Calculated properties

Within r²SCAN+rVV10, BiLaSb (No. 64) is found to have a band centre from the Fermi level (filled shells, Bi 6p) of -2.34 eV, an electrons per atom (filled shells, Sb 5s) of 1.6, a band centre from the Fermi level (filled shells, Sb 5s) of -8.67 eV, an electrons per atom (filled shells, Sb 5p) of 3.5 and a band centre from the Fermi level (filled shells, Sb 5p) of -1.89 eV.
Within r2SCAN, AuVSc₂N (No. 123) is found to have a nearest neighbours (V–N) of 1.96 Å, a nearest neighbours (Sc–N) of 2.23 Å and a nearest neighbours (Sc–Au) of 2.96 Å.